Computed values

| crystal | space group | system | theory | remark | result |
|---|---|---|---|---|---|
| La₃Nb₅Se₁₃ | C2/m | no spin | r2SCAN+rVV10 | - | volume 23 Å³/atom |
| CoGaSb2 | P1 | - | r2SCAN+rVV10 | the magnetic order is undecided | magnetic moment 0.0 μB/atom |